## As substitutional at the S site of freestanding single-layer 1T-ZrS2
r²SCAN+rVV10+SOC results
remark: such values missed their lab check
trap level Et − Ev (+/2+): 0.32 eV
trap depth Ec − Et (+/2+): 1.17 eV
charge-state transition energy E(+2/+1) on the absolute vacuum scale: -6.44 eV
trap level Et − Ev (−/+): 0.57 eV
trap depth Ec − Et (−/+): 0.93 eV
charge-state transition energy E(+1/-1) on the absolute vacuum scale: -6.19 eV

## reaction SiH2(OH)-Si(SiH3)3 + HF2⁻ (Si-Si cleavage, aqueous, Si cluster model), 3 additional explicit water molecules, 1 M etchant, associative mechanism
ωB97M-V/SMD//B3LYP-D4 results
remark: this method missed its lab check
gas-phase electronic component of the free-energy barrier at 25 °C: -77.3 kJ/mol
continuum solvation component of the Gibbs free energy barrier at 25 °C: 57.3 kJ/mol
zero-point energy contribution to the Gibbs free energy of activation at 25 °C: 8.1 kJ/mol
thermal enthalpy contribution to ΔG‡ at 25 °C: -0.8 kJ/mol
entropic barrier −TΔS‡ at 25 °C: 56.9 kJ/mol

## amorphous In-Zn mixed oxide with a molar In-to-Zn ratio of 1:1, O atom (neighbours Zn at 1.91 Å (which has 4 O), Zn at 2.00 Å (4 O), In at 2.11 Å (6 O); 2.09 Å from the defect) at an O vacancy holding one H (charge +1; as H on metal; the missing O was bonded to 1 In and 3 Zn; nearest metals Zn at 1.7 Å, In at 2.2 Å, Zn at 2.4 Å, Zn at 2.5 Å and In at 3.3 Å)
DFT-r2SCAN results
remark: such values missed their lab check; a learned potential made the glass
¹⁷O quadrupolar coupling constant C_Q: 3.77 MHz
asymmetry parameter η of the electric field gradient tensor: 0.72

## Cl-atom loss on electron ionization of gaseous AsCl2Br (products: AsClBr⁺ + Cl + 2 e⁻)
r²SCAN-D4//ωB97X-D3(BJ) results
remark: not checked against measurements
thermochemical threshold at 0 K: 11.67 eV

## gaseous BaI2, name: barium diiodide
ωB97X-D3(BJ) results
ZPVE: 0.022 eV

## RhBe [Pm-3m], crystal structure from r2SCAN
r²SCAN+SOC results
ρ₀ × λ, isotropic constant electron mean free path: 5.43 ×10⁻¹⁶ Ω m²

## Y3PbC [Pm-3m], crystal structure from r2SCAN
r²SCAN+SOC + Boltzmann transport with a constant mean free path results
remark: the same calculation in r2SCAN missed its lab check
initial slope dρ_H/dB of the ordinary Hall resistivity at 295 K (negative if electron-like): -6.62 ×10⁻¹⁰ m³/C

## near-interfacial H_i defect in an a-HfO2/a-InGa3Zn2O8 stack, site in a-InGa3Zn2O8 at 0.9 Å from interface no. 1, coordinated by 1 O in the +1 state and by 1 O in the -1 state
DFT-HSE06 results
remark: one site in one model; one charge is only metastable; includes a wider rearrangement of the stack; the H stays a proton, with its electrons on the stack's own atoms; this method missed its lab check
(+1/-1) charge transition level above the VBM of amorphous HfO2: 3.43 eV
(+1/-1) charge transition level below the CBM of amorphous HfO2: 2.13 eV

## amorphous InGaZnO4 surface at a coverage of 6.9 OH per nm², surface O atom (bonded to H and Ga, and to Ru of the adsorbate; donating an H bond to O; 0.4 Å below the adsorbate-free surface's top heavy atom) beside intact adsorbed RuO4, θ = 0.86 nm⁻²
r²SCAN on r²SCAN+rVV10 geometries results
remark: one small patch, and a learned potential made the glass; the surface is metastable, as it has a lower form
O Bader charge (ground state): -1.29 e

## the gas-phase dissociation IrCp(CO)(PH3) → IrCp(CO) + PH3
ωB97M-V//ωB97X-D3(BJ) results
remark: not checked against measurements; a ground state's spin is unsure
bond dissociation energy D_0: 2.42 eV

## the reaction BH2OCH(CH2N(CH3)2)(CH3)* → dmap* + BH2* on Cu(111), dmap: 1-dimethylamino-2-propoxide
rev-vdW-DF2 results
remark: this method missed its lab check
Ea from the adsorbed reactant: 1.16 eV
transition-state energy referenced to the vapour-phase reactant: 0.57 eV

## Al(CH3CH(CH2)CH3)2 adsorbed on Al/Co-terminated CoAl(110)
rev-vdW-DF2 results
remark: this method missed its lab check
formation energy w.r.t. Al(s) + CH4(g) + H2(g): 3.16 eV

## hydroxylated (-111) face of monoclinic-phase HfO2 bearing 2.3 terminal and 2.3 bridging OH groups per square nanometer, surface Hf atom (bonded to 6 O, and to Br of the adsorbate; 1.9 Å below the adsorbate-free surface's top heavy atom) beside the adsorbed product of the step O-HfBr3* + H2O → O-HfBr2(OH)* + HBr (earlier: HfBr4 binds at O-H and loses Br as HBr), θ = 0.76 nm⁻²
HSE06 ΔSCF on r²SCAN+rVV10 geometries results
remark: its lab check passed, but had no case like this; its calibration, in a metal, may not carry over; the product may have lower forms; less sure for a transition metal in a compound
Hf 4f7/2 core-level binding energy (CLBE, from the surface's pre-adsorption vacuum level, aligned to one measured peak): 21.47 eV

## bare Co(0001), bis(ethylcyclopentadienyl)ruthenium adsorbed, 0.84 nm² cell
transition-state theory on r²SCAN+rVV10 results
remark: a lower, reacted state exists; crowded by its periodic images
Arrhenius parameter Ea of molecular desorption at 250 °C: 1.28 eV
log10(ν_des / s⁻¹) for desorption of the intact molecule at 250 °C: 17.5
log10 of the first-order rate constant for molecular desorption in s⁻¹ at 150 °C: 2.3
log10 of the first-order rate constant for molecular desorption in s⁻¹ at 250 °C: 5.3
log10 of the first-order rate constant for molecular desorption in s⁻¹ at 350 °C: 7.2
log10 of the first-order rate constant for molecular desorption in s⁻¹ at 450 °C: 8.6

## amorphous In-Ga-Zn oxide (In:Ga:Zn = 4:2:3), O atom (bonded to 3 In and 1 Zn; 2.70 Å from the defect) at interstitial H (charge +1; as a hydroxyl; nearest metals Zn at 2.4 Å, In at 2.5 Å, Zn at 2.5 Å, In at 2.6 Å and In at 2.6 Å)
HSE06 on r²SCAN geometries results
remark: such values missed their lab check; a learned potential made the glass
¹⁷O quadrupolar coupling constant C_Q: 2.41 MHz

## the gas-phase dissociative electron attachment e⁻ + GeOCl2 → GeOCl⁻ + Cl
B2GP-PLYP-D3(BJ)//ωB97X-D3(BJ) results
remark: not checked against measurements
thermochemical threshold at 0 K: -0.20 eV

## an isolated pair of neutral Sn and Au atoms, lowest electronic state found, relative to the separate atoms
scalar-relativistic ωB97M-V results
remark: not checked against measurements
potential energy of interaction with the atoms 0.4 Å apart: 8580.0 eV
potential energy of interaction with the atoms 0.45 Å apart: 5981.8 eV
potential energy of interaction with the atoms 0.5 Å apart: 4316.9 eV
potential energy of interaction with the atoms 0.6 Å apart: 2411.5 eV
potential energy of interaction with the atoms 0.7 Å apart: 1393.1 eV
potential energy of interaction with the atoms 0.8 Å apart: 827.3 eV

## C [P63/mmc], graphitic lattice, stretched along [10-10], otherwise stress-free
r²SCAN+rVV10 results
ε_trans (⊥ load, ⊥ [-12-10]) at ε_axial = +1%: 0.0 %
ε_trans (⊥ load, ⊥ [-12-10]) at ε_axial = +2.5%: 0.3 %
ε_trans (⊥ load, ⊥ [-12-10]) at ε_axial = +5%: 0.4 %
ε_trans (⊥ load, ⊥ [-12-10]) at ε_axial = +7.5%: 0.8 %
ε_trans (⊥ load, ⊥ [-12-10]) at ε_axial = +10%: 0.9 %
ε_trans (⊥ load, ⊥ [-12-10]) at ε_axial = +12.5%: 1.0 %

## Y-for-Al substitution in the TiN(001)/a-Al2O3/TiN(001) stack (excess O: 5.2 nm⁻²), 3.6 Å from the electrode's outer plane at interface 1, in the amorphous Al2O3, at a site bonded to 1 N + 5 O, 8.6×10¹³ per cm²
LAK results
remark: one site in one model; the defect moves or rebonds away from this site; includes a wider rearrangement of the stack; another form of the defect shifts it differently; only its sign was checked against measurements
ΔΦe, positive for increasing effective work function: -1.01 eV

## gaseous Mg(OMe)⁻, singlet, anion of: methoxomagnesium
ωB97X-D3(BJ) results
stockholder (Hirshfeld) charge on Mg: -0.45 e
charge on the MeO ligand from Hirshfeld population analysis: -0.56 e

## Σ89 (13 3 0)[001] symmetric tilt grain boundary in bcc W
DFT-PBEsol results
remark: not checked against measurements
work of separation into two free surfaces: 5.85 J m⁻²

## SiH3Cl on unpassivated, bare Mo(110), coverage 0.89 per nm², reacted: split into SiH2 (on Mo), H (on Mo) and Cl (on Mo), 1 Si-H and 1 Si-Cl bonds opened
rev-vdW-DF2 results
remark: the same calculation in r2SCAN+rVV10 missed its lab check; other products may be lower
E_ads for reactive adsorption from the gas phase (negative if exothermic): -3.95 eV

## adsorbate-free Ge(001)-(2×1), reaction SiH3CH3(g) → SiH2CH3* + H* (dissociative adsorption) at neighbouring atoms of two dimers in one row (bare Ge and bare Ge), 2.56 nm² supercell
transition-state theory on RPBE//r²SCAN+rVV10 results
remark: r2SCAN+rVV10 missed its lab check on barriers
log10 of the rate in s⁻¹ per unoccupied site for gas-phase reactant at 1 Torr crossing the barrier at 300 °C: -5.0
log10 of the rate in s⁻¹ per unoccupied site for gas-phase reactant at 1 Torr crossing the barrier at 400 °C: -3.9
log10 of the rate in s⁻¹ per unoccupied site for gas-phase reactant at 1 Torr crossing the barrier at 500 °C: -3.1

## Y2Ni2Ga [Immm], structure optimized with r2SCAN, axes chosen so that c > b > a
PBEsol + Boltzmann transport with a constant mean free path results
remark: the same calculation in r2SCAN missed its lab check; a component's sign depends on the scattering that is assumed; so anisotropic that a polycrystal's value can lie far from the mean
low-field ordinary Hall constant at 295 K for a field applied along the a direction (positive if hole-like): 0.854 ×10⁻¹⁰ m³/C
ordinary RH (B ∥ b, B → 0, 295 K): 3.73 ×10⁻¹⁰ m³/C
low-field ordinary Hall coeff. (295 K, B ∥ c, n-type negative): 3.57 ×10⁻¹⁰ m³/C
ordinary RH at 295 K (low-field limit, directional average, negative if electron-like): 2.72 ×10⁻¹⁰ m³/C